Calculated properties

With r2SCAN meta-GGA, we obtain for Sc6Hf2WC8 (P-31m) a magnetic moment of 0.0 Bohr magnetons per atom.
With r2SCAN+rVV10, we obtain for TaSrO2N (Cmcm, no. 63) an average volume per atom of 14 Å³ per atom.